DFT results

Task: estimate the r²SCAN result for TiV3C4 in I4/mmm.
Answer: cell volume per atom 9 Å³ per atom